With DFT-PBEsol, we obtain for W at the Zr position (W<sub>Zr</sub>) in Hf<sub>3</sub>Rh<sub>2</sub>Zr (P4mm) (site fraction 1/4) a substitutional energy of 1.1 eV.
Calculations on In at the B position (In<sub>B</sub>) (next to 1 As and 3 P) in Al<sub>3</sub>As<sub>2</sub>B<sub>3</sub>P<sub>4</sub> (Cm) (site fraction 1/6) with r2SCAN+D3(BJ)+SOC yield a substitutional energy of -0.6 eV.
With DFT-r2SCAN, we obtain for Br at the S position (Br<sub>S</sub>) (site 1 of 2) in a sheet of S<sub>6</sub>SnTiZr (site fraction 1/24) a substitutional energy of -0.6 eV.
With MS-PBEl, we obtain for Mo at the vanadium position (Mo<sub>V</sub>) in AlFe<sub>4</sub>Si<sub>2</sub>V (R-3m) (site fraction 1/4) (remark: doubtful: it includes the strain energy of another functional's geometry) a substitutional energy of 2.2 eV.
Calculations on I at the Se position (I<sub>Se</sub>) (site 2 of 3) in Pb<sub>7</sub>S<sub>4</sub>Se<sub>3</sub> (P1) (site fraction 1/6) with DFT-HSE06 (remark: doubtful: it includes the strain energy of another functional's geometry) yield a substitutional energy of 1.3 eV.
With DFT-PBEsol, we obtain for Pb at the Tl position (Pb<sub>Tl</sub>) (site 1 of 2) in CsI<sub>4</sub>RbTl<sub>2</sub> (P2/m) (site fraction 1/8) a substitutional energy of 1.5 eV.
Calculations on Mo at the Pt position (Mo<sub>Pt</sub>) in L10 CoPt (P4/mmm) (site fraction 1/16) with SOGGA11 (remark: doubtful) yield a substitutional energy of 0.4 eV.
With SevenNet-l3i5 (machine-learned potential), we obtain for Pb at the In position (Pb<sub>In</sub>) in Al<sub>5</sub>As<sub>3</sub>InSb<sub>3</sub> (P3m1) (site fraction 1/4) a substitutional energy of 0.7 eV.